* gas-phase ion-pair formation e⁻ + SiCpMe3 → SiCpMe2⁺ + CH3⁻ + e⁻: CCSD(T)//ωB97X-D3(BJ) (remark: not checked against measurements) thermochemical threshold Eth(0 K) 9.44 eV